{"formula": "NbAgCo3Ni", "sg": "R3m", "xc": "r²SCAN+SOC", "net magnetic moment [μB per atom]": 0.69}
{"formula": "MnNiPdSe6", "sg": "P312", "xc": "LDA", "remark": "not the ground state", "net magnetic moment [μB per atom]": 0.30}
{"formula": "Na2LiFe3O6", "sg": "C2/m", "xc": "r²SCAN+SOC", "net magnetic moment [μB per atom]": 1.25}
{"formula": "dicobalt silicide", "sg": "Fm-3m", "case": "-2% isotropic strain within the (001) plane", "xc": "r²SCAN+rVV10", "net magnetic moment [μB per atom]": 0.28}
{"formula": "Mn2AlSi", "sg": "P4/mmm", "xc": "LDA+SOC", "net magnetic moment [μB per atom]": 0.59}
{"formula": "Mn4Al3Ge", "sg": "P4/mmm", "xc": "PBEsol+SOC", "net magnetic moment [μB per atom]": 0.78}
{"formula": "CaCrMnP2", "sg": "I-4m2", "xc": "HSE06", "remark": "doubtful: it relaxed to a cell whose proportions differ from the given one's by over 8%", "net magnetic moment [μB per atom]": 1.21}
{"formula": "SrCuCrAs2", "sg": "F222", "xc": "r²SCAN+rVV10", "net magnetic moment [μB per atom]": 0.60}
{"formula": "Mn3Co4Ge", "sg": "I4/mmm", "case": "+0.8% isotropic strain within the (100) plane", "xc": "PBEsol", "net magnetic moment [μB per atom]": 1.62}
{"formula": "MnIn4", "sg": "Im-3m", "xc": "MVS", "net magnetic moment [μB per atom]": 0.00}
{"formula": "BaCu3O4", "sg": "Cmmm", "case": "+3% biaxial strain in the (010) plane, other dimensions held", "xc": "HSE06", "remark": "doubtful", "net magnetic moment [μB per atom]": 0.12}
{"formula": "cubic tetranickel nitride", "case": "-2.4% isotropic strain within the (001) plane", "xc": "LDA", "net magnetic moment [μB per atom]": 0.18}
{"formula": "YTiBr6", "sg": "R3", "xc": "r²SCAN+D3(BJ)", "net magnetic moment [μB per atom]": 0.12}
{"formula": "manganese telluride", "sg": "P42/mnm", "xc": "PBEsol", "remark": "not the ground state", "net magnetic moment [μB per atom]": 2.45}
{"formula": "Lu2MnCo2", "sg": "Immm", "case": "at the lattice parameters of Y2MnCo2", "xc": "r2SCAN", "net magnetic moment [μB per atom]": 1.02}
{"formula": "CuAlF5", "sg": "Immm", "xc": "PBEsol", "net magnetic moment [μB per atom]": 0.14}